First-principles data

Formula, Theory, Remark, Result
"lanthanum titanium aluminum oxide glass (Ti/(La+Ti+Al) = 0.33, Al/(La+Ti+Al) = 0.1)", r2SCAN+rVV10, a learned potential made the glass, density 5.382 g/cm³; Young's modulus 93.003 GPa; mean coordination of the cations 6.265; mean bond length 2.293 Å; formation energy -3.610 eV/atom
amorphous As26In12Te62, r2SCAN+rVV10, a learned potential made the glass, density 5.55 g/cm³
amorphous Ge38Ga6S33Se23, a learned potential, -, density 3.920 g/cm³; number density 39.015 atoms/nm³; mean coordination 2.904
amorphous Hf70Mg30 oxynitride with 31% N, r2SCAN+rVV10, a learned potential made the glass, density 8.259 g/cm³; Young's modulus 144.669 GPa; mean coordination of the cations 5.477; mean bond length 2.101 Å; formation energy -2.880 eV/atom
"silicon lanthanum tantalum oxide glass (La/(Si+La+Ta) = 0.25, Ta/(Si+La+Ta) = 0.08)", a learned potential, -, density 3.739 g/cm³; number density 66.509 atoms/nm³; mean coordination of the cations 4.841
"SiLaON glass (30.8 at.% Si, 11.4 at.% La, 15.6 at.% O and 42.2 at.% N)", r2SCAN+rVV10, a learned potential made the glass, density 4.234 g/cm³; Young's modulus 152.214 GPa; mean coordination of the cations 4.774; mean bond length 2.065 Å; formation energy -1.818 eV/atom
Sn-In-O glass (cation ratio Sn:In = 59:41), r2SCAN+rVV10, a learned potential made the glass, density 6.654 g/cm³; Young's modulus 119.835 GPa; mean coordination of the cations 5.818; mean bond length 2.106 Å; formation energy -1.765 eV/atom
"SiYON glass (36.2 at.% Si, 4 at.% Y, 22.1 at.% O and 37.6 at.% N)", r2SCAN+rVV10, a learned potential made the glass, density 3.04 g/cm³
"Si–As–Se glass (8 at.% Si, 36 at.% As and 56 at.% Se)", a learned potential, -, density 3.945 g/cm³; number density 32.349 atoms/nm³; mean coordination 2.526
"Ge–As–Te glass (18 at.% Ge, 41 at.% As and 41 at.% Te)", r2SCAN+rVV10, a learned potential made the glass, density 5.20 g/cm³
amorphous Fe57P20W13Co10, r²SCAN, a learned potential made the glass, density 9.24 g/cm³
"As–Se–S glass (30 at.% As, 39 at.% Se and 31 at.% S)", r2SCAN+rVV10, a learned potential made the glass, density 3.778 g/cm³; Young's modulus 14.310 GPa; mean coordination 2.293; mean bond length 2.335 Å; formation energy -0.012 eV/atom
amorphous Al61Mg17P14Si8 oxide, r2SCAN+rVV10, a learned potential made the glass, density 2.98 g/cm³
Al-B-O glass (cation ratio Al:B = 80:20), r2SCAN+rVV10, a learned potential made the glass, density 3.036 g/cm³; Young's modulus 152.414 GPa; mean coordination of the cations 4.362; mean bond length 1.754 Å; formation energy -3.073 eV/atom
"aluminum titanium hafnium oxide glass (Ti/(Al+Ti+Hf) = 0.29, Hf/(Al+Ti+Hf) = 0.14)", r2SCAN+rVV10, a learned potential made the glass, density 4.57 g/cm³
"hafnium lanthanum strontium silicon oxide glass (La/(Hf+La+Sr+Si) = 0.23, Sr/(Hf+La+Sr+Si) = 0.11, Si/(Hf+La+Sr+Si) = 0.09)", r2SCAN+rVV10, a learned potential made the glass, density 7.47 g/cm³